DFT results

Formula, Space group, System, Functional, Remark, Result, experimental value
orthorhombic CdSiPAs, I212121, -, r2SCAN, -, G_Hill 38.50 GPa; E_Hill 98.79 GPa; polycrystalline Poisson's ratio ν (Hill average) 0.283; isotropic aggregate VP 5.293 km/s; polycrystalline transverse sound velocity 2.913 km/s, -
tetragonal NiMgZn5, P4/mmm, -, MACE-MPA-0 (machine-learned potential), -, G_Hill 14.24 GPa; E_Hill 39.59 GPa; single-crystal elastic constant C11 89.68 GPa; single-crystal elastic constant C12 46.03 GPa; single-crystal elastic constant C13 54.93 GPa; single-crystal elastic constant C33 60.16 GPa, -
monoclinic Ca3PCl3, Pm, in the Cd3PCl3 lattice, PBEsol, -, minimum optical phonon frequency ω_min at the Γ point (imaginary modes negative) 14.50 cm^-1; average high-frequency dielectric constant 3.689; long-wavelength refractive index n∞ averaged over polarisation directions 1.921, -
rhombohedral KRhSe2, R3m, "biaxial ε∥ = +3%, (0001) plane", PET-OMAD-S (machine-learned potential), -, strain energy Es 14.05 meV atom⁻¹; avg. in-plane stress (+ = tension) 3.328 GPa, -
cubic Hf3Au, Pm-3n, -, BEEF-vdW, -, cell volume per atom 20.6 A^3/atom, -
trigonal W3S2Se4, P3m1, in the Pt3S2Se4 lattice, r²SCAN+rVV10, -, minimum optical phonon frequency ω_min at the Γ point (imaginary modes negative) 38.21 cm^-1, -
tetragonal CsK2TeH, P4/mmm, -, PBEsol, -, average high-frequency dielectric constant 4.159; long-wavelength refractive index n∞ averaged over polarisation directions 2.039; refractive index difference ne − no 0.001, -
rhombohedral NaLi4NBr2, R-3m, -, PBEsol+D3(BJ), -, cell volume per atom 15.7 A^3/atom, -
tetragonal LaRh2B2N, I4/mmm, -, PET-OMAD-S (machine-learned potential), -, heat of formation -0.94 eV/atom, -
CaAu2Ge2, I4/mmm, -, HSE06, -, minimum optical phonon frequency ω_min at the Γ point (imaginary modes negative) 26.20 cm^-1, -
BaSr3C8, C2, -, r²SCAN+D3(BJ)-ATM, -, me* 0.54 mₑ, -
tetragonal Mg2LaZn2, I4/mmm, "biaxial ε∥ = -1%, (110) plane", HSE06, -, density of electronic states g(E) within roughly 0.2 eV on either side of the Fermi level 0.637 states/eV per atom; strain energy Es 1.545 meV atom⁻¹; avg. in-plane stress (+ = tension) -1.105 GPa, -
monoclinic KNaTl2I4, P2/m, +3% strain applied along the [100] axis, HSE06, -, theoretical minimum direct band gap 3.530 eV, -
trigonal InAl2BSb4, P3m1, -, r2SCAN, -, heat of formation 0.07 eV/atom, -
trigonal Ge2Si3C3, P3m1, strained +3% in shear between [11-20] and [1-100], HSE06, -, minimum optical phonon frequency ω_min at the Γ point (imaginary modes negative) 60.24 cm^-1, -
monoclinic BiAlS3, P21/m, -, MACE-MPA-0 (machine-learned potential), -, heat of formation -0.68 eV/atom, -
rhombohedral Cd4MgSe5, R-3m, -, PBEsol, -, heat of formation -0.63 eV/atom, -
trigonal Os3As2, P-3m1, -, RPA@r²SCAN, doubtful: it includes the strain energy of another functional's geometry, heat of formation 0.51 eV/atom, -
cubic ScCuIn, F-43m, -, HSE06, -, B0 78 GPa, -
rhombohedral Ba2MgN6C6O6, R-3, -, HSE06, without LO-TO splitting, maximum zone-center phonon frequency (no LO-TO splitting) 1608 cm^-1, -
TaWGe2Si2, C2/m, -, LDA, -, theoretical band gap 0.00 eV, -
hexagonal Rb2Ag2SeTe, P-6m2, "-3% biaxial strain in (10-10), no Poisson relaxation", HSE06, -, theoretical minimum direct band gap 0.684 eV; strain energy Es 11.60 meV atom⁻¹; avg. in-plane stress (+ = tension) -2.025 GPa, -
TiZr5N6, P4/mmm, -, r2SCAN, -, heat of formation -1.91 eV/atom, -
KTaO3, Pm-3m, +5.4% shear strain between [001] and [110], r2SCAN, -, theoretical band gap 2.50 eV, KTaO3 (Pm-3m): band gap 3.5 eV (n-type)